Simulation summary

We ran r2SCAN+D3(BJ) on As3Se2SCl3 in R3, #146 and found that its electron effective mass is 0.35 m_e.